CuPd(HCO3)(NO3)3 (P21) by r2SCAN+U+rVV10 => shear modulus G 9 GPa, E 22 GPa
LaY2Ni2CuSi5S (#59) by r2SCAN meta-GGA => heat of formation -1.00 eV per atom
HfTaC (Pnma), interstitial He by r2SCAN meta-GGA => single-atom helium binding energy in the host -2.80 eV, lattice volume expansion due to a single helium interstitial 3.3 Å3, difference in total cell magnetic moment (with minus without one interstitial He atom) 0.00 μ_B
Ni2Zn3Si (nickel zinc silicide) (#227), (100) surface plane, slab: large by RPBE => DFT (RPBE) adsorption energy for H* -0.26 eV, DFT (RPBE) adsorption energy for S* -1.12 eV, RPBE adsorption energy difference E_ads(H) − E_ads(S) 0.86 eV
Zr5TiMo12O47Se (#8) by r2SCAN+rVV10 => net spin moment 0.00 μ_B/atom
PbCuO2 (lead copper oxide) (#74) by HSE06 hybrid DFT => heat of formation -0.84 eV per atom
MgTiVO4 (P4122) by r2SCAN+U => calculated Eg 1.10 eV
YMoN3 (yttrium molybdenum nitride) (#15), (010) surface plane by r2SCAN meta-GGA => IP 5.84 eV
L12 VAl3, (111) surface plane, slab: large by RPBE => DFT (RPBE) adsorption energy for O* -1.06 eV
Rb3Bi7O9Te3 (#173) by r2SCAN meta-GGA => density 5.75 g cm⁻³, E_hull (compound itself excluded from the hull) 25 meV/atom, atomization energy per atom 3.47 eV per atom
TbNiAl2 intermetallic (#63) by r2SCAN meta-GGA => shear modulus G 62 GPa, E 153 GPa
Sn3Ta5O15 (tin tantalum oxide) (#7) by r2SCAN meta-GGA => net spin moment 0.00 μ_B/atom
Sr2ZnHfO5 (strontium zinc hafnium oxide) (#46), (110) surface plane by r2SCAN meta-GGA => specific surface energy 1.18 J m-2
hexagonal diamond Si (#194), (11-20) surface plane by r2SCAN meta-GGA => specific surface energy 1.45 J m-2 [measured: Si (Fd-3m): surface energy 1.23 J/m² ({111} implied)]
Zr3Ir3SiP2 (#189), H interstitial (H(i)) by r2SCAN meta-GGA => single-atom hydrogen binding energy in the host -0.90 eV, lattice volume expansion due to a single hydrogen interstitial 3.1 Å3, difference in total cell magnetic moment (with minus without one interstitial H atom) -1.2 μ_B
zinc-blende GeSi, H interstitial (H(i)) by r2SCAN+rVV10, against HSE06's band edges => donor energy level below the bottom of the conduction band 0.68 eV, acceptor CTL w.r.t. VBM 0.41 eV, trap depth of the deepest defect level, relative to the nearest band edge 0.41 eV, E_f(H_i⁺, EF = E_VBM) 1.78 eV
K2LaCo4Ge4 (potassium lanthanum cobalt germanide) (#139) by r2SCAN+rVV10 => compression modulus 37 GPa
Fe2CoRhPd (I4mm) by r2SCAN meta-GGA => heat of formation -0.14 eV per atom
PdSn2 intermetallic (#140) by r2SCAN meta-GGA => compression modulus 92 GPa
RbY3S4 (rubidium yttrium sulfide) (#166) by r2SCAN+rVV10 => calculated Eg 0.00 eV
Tl2Si2O7 (#12) by HSE06 hybrid DFT => calculated minimum direct energy gap 3.18 eV
AgMgZnAlTe4 (#82) by r2SCAN meta-GGA => compression modulus 45 GPa
Cd3Te2Se (#9), (010) surface plane by HSE06, as a correction to r2SCAN+rVV10 => IP (HSE06) 5.87 eV, depth of the HSE06 conduction band minimum below the vacuum level 4.41 eV
PaPdGa5 intermetallic (#123) by r2SCAN meta-GGA => compression modulus 109 GPa